DFT results

r2SCAN+rVV10 gives a C atom (in C7H11NZr; bonded to 3 H and N; one of 2 alike) of the adsorbed product of the step O-Zr(C5H5)(NMe2)2* + H → O-Zr(C5H5)(NMe2)* + HNMe2 (earlier: ZrCp(NMe2)3 binds at O-H and loses NMe2 as HNMe2) on α-cristobalite SiO2(101) with 4.9 single silanols per nm² (coverage 0.61 per nm²) (remark: the product may have lower forms) a minimum C–H bond length of 1.09 angstrom, a longest C–H bond of 1.10 angstrom, a carbon–nitrogen bond length of 1.46 angstrom and a height along the surface normal, measured from the adsorbate-free slab's topmost heavy atom of 1.4 angstrom.
r2SCAN+rVV10 gives a C atom (bonded to 2 H, C and Al; one of 2 alike) of intact adsorbed AlEt3 on bare TiN(100) (coverage 0.86 per nm²) a minimum C–H bond length of 1.10 angstrom, a longest C–H bond of 1.11 angstrom, an internuclear distance of the carbon-carbon bond of 1.54 angstrom, a carbon–aluminum bond length of 2.00 angstrom and a height along the surface normal, measured from the adsorbate-free slab's topmost heavy atom of 2.8 angstrom.
r2SCAN+rVV10 predicts that a C atom (bonded to 3 H and C) of intact adsorbed RuCpEt(CO)2 on Ru(0001), with a quarter layer of O in hcp hollows (2×2) (coverage 0.99 per nm²) (remark: at best metastable, as a reacted form is lower) has a minimum C–H bond length of 1.09 angstrom, a longest C–H bond of 1.10 angstrom, an internuclear distance of the carbon-carbon bond of 1.51 angstrom and a height along the surface normal, measured from the adsorbate-free slab's topmost heavy atom of 3.6 angstrom.
r2SCAN+rVV10 predicts that a C atom (bonded to 3 H and N; one of 8 alike) of intact adsorbed Zr(NMe2)4 on Si(100)-p(2×2) (clean, buckled dimers) (coverage 0.85 per nm²) has a minimum C–H bond length of 1.09 angstrom, a longest C–H bond of 1.10 angstrom, a carbon–nitrogen bond length of 1.45 angstrom and a height along the surface normal, measured from the adsorbate-free slab's topmost heavy atom of 4.6 angstrom.
r2SCAN+rVV10 predicts that a C atom (in C2H5O; bonded to 2 H, O and C) of reacted Si(OEt)4 (split into C6H15O3Si (on Al and Ru) and C2H5O (on Al and Ru)) on bare RuAl(110) surface (coverage 1.00 per nm²) (remark: other products may be lower) has a minimum C–H bond length of 1.09 angstrom, a longest C–H bond of 1.13 angstrom, a carbon–oxygen bond length of 1.43 angstrom, an internuclear distance of the carbon-carbon bond of 1.51 angstrom and a height along the surface normal, measured from the adsorbate-free slab's topmost heavy atom of 2.5 angstrom.
r2SCAN+rVV10 gives a C atom (bonded to 3 H and C; 2.2 Å above the adsorbate-free surface's top heavy atom; one of 2 alike) of intact adsorbed GaEt3 on bare, unpassivated (-111) surface of the monoclinic polymorph of HfO2 (coverage 0.76 per nm²) a minimum C–H bond length of 1.09 angstrom, a longest C–H bond of 1.10 angstrom and an internuclear distance of the carbon-carbon bond of 1.53 angstrom.
r2SCAN+rVV10 gives a C atom (in C7H13N2Zr; bonded to 3 H and N; one of 2 alike) of the adsorbed product of the step N-Zr(C5H5)(NMe2)2* + NH3 → N-Zr(C5H5)(NH2)(NMe2)* + HNMe2 (earlier: ZrCp(NMe2)3 binds at N-H and loses NMe2 as HNMe2) on β-Si3N4(0001) surface with 6.0 NH2 and 6.0 NH groups per nm² (coverage 0.67 per nm²) (remark: the product may have lower forms) a minimum C–H bond length of 1.09 angstrom, a longest C–H bond of 1.10 angstrom, a carbon–nitrogen bond length of 1.45 angstrom and a height along the surface normal, measured from the adsorbate-free slab's topmost heavy atom of 3.3 angstrom.
r2SCAN+rVV10 gives a C atom (in C2H6Ga; bonded to 3 H and Ga; C-Ga 1.97 Å) of reacted GaMe3 (split into C2H6Ga (on O) and CH3 (on Ga)) on clean surface of InGaZnO4 in the amorphous phase (coverage 0.86 per nm²) (remark: one small patch, and a learned potential made the glass; other products may be lower) a minimum C–H bond length of 1.09 angstrom, a longest C–H bond of 1.10 angstrom and a height along the surface normal, measured from the adsorbate-free slab's topmost heavy atom of 0.7 angstrom.
r2SCAN+rVV10 predicts that a C atom (bonded to 3 H and C; one of 3 alike) of intact adsorbed (2,4-dimethylpentadienyl)(ethylcyclopentadienyl)ruthenium on pristine tungsten (110) substrate (coverage 0.88 per nm²) (remark: partly dissociated, with a bond stretched by over 18%) has a minimum C–H bond length of 1.09 angstrom, a longest C–H bond of 1.10 angstrom, an internuclear distance of the carbon-carbon bond of 1.51 angstrom and a height along the surface normal, measured from the adsorbate-free slab's topmost heavy atom of 3.5 angstrom.
r2SCAN+rVV10 predicts that a C atom (bonded to 3 H and C; C-C 1.53 Å) of intact adsorbed ZnEt2 on pristine molybdenum (110) substrate (coverage 0.89 per nm²) (remark: at best metastable, as a reacted form is lower) has a minimum C–H bond length of 1.09 angstrom, a longest C–H bond of 1.10 angstrom and a height along the surface normal, measured from the adsorbate-free slab's topmost heavy atom of 4.1 angstrom.
r2SCAN+rVV10 gives a C atom (in C6H18HfN3; bonded to 3 H and N; one of 6 alike) of the adsorbed product of the step Hf(NMe2)4 → Hf(NMe2)3* + NMe2* on clean hexagonal La2O3(0001) (coverage 0.83 per nm²) (remark: the product may have lower forms) a minimum C–H bond length of 1.09 angstrom, a longest C–H bond of 1.10 angstrom, a carbon–nitrogen bond length of 1.45 angstrom and a height along the surface normal, measured from the adsorbate-free slab's topmost heavy atom of 4.5 angstrom.
r2SCAN+rVV10 predicts that a C atom (in C2H5; bonded to 3 H and C) of reacted GaEt3 (split into C4H10Ga (on Al and O) and C2H5 (on Al)) on bare α-Al2O3(0001) (coverage 0.73 per nm²) (remark: other products may be lower) has a minimum C–H bond length of 1.09 angstrom, a longest C–H bond of 1.10 angstrom, an internuclear distance of the carbon-carbon bond of 1.54 angstrom and a height along the surface normal, measured from the adsorbate-free slab's topmost heavy atom of 2.9 angstrom.
r2SCAN+rVV10 gives a C atom (in C2H6Si; bonded to 3 H and Si; one of 2 alike) of the adsorbed product of the step SiMe3* → SiMe2* + Me* (earlier: SiMe3(NMe2) dissociates at its bond to NMe2) on bare Co(0001) (coverage 1.19 per nm²) (remark: the product may have lower forms) a minimum C–H bond length of 1.09 angstrom, a longest C–H bond of 1.10 angstrom, a carbon–silicon bond length of 1.89 angstrom and a height along the surface normal, measured from the adsorbate-free slab's topmost heavy atom of 3.2 angstrom.
r2SCAN+rVV10 predicts that a C atom (in CH3; bonded to 3 H, and to 2 Ir of the surface) of reacted BMe3 (split into C2H6B (on Ir) and CH3 (on Ir)) on pristine iridium (111) substrate (coverage 0.98 per nm²) (remark: other products may be lower) has a minimum C–H bond length of 1.09 angstrom, a longest C–H bond of 1.19 angstrom, a length of the shortest bond from carbon to surface iridium of 2.12 angstrom, a distance from C to the farthest surface Ir atom bonded to it of 2.34 angstrom and a height along the surface normal, measured from the adsorbate-free slab's topmost heavy atom of 1.9 angstrom.
r2SCAN+rVV10 predicts that a C atom (bonded to 3 H and I) of intact adsorbed CH3I on bare Cu(111) (coverage 1.14 per nm²) has a minimum C–H bond length of 1.08 angstrom, a longest C–H bond of 1.09 angstrom, a carbon–iodine bond length of 2.18 angstrom and a height along the surface normal, measured from the adsorbate-free slab's topmost heavy atom of 3.4 angstrom.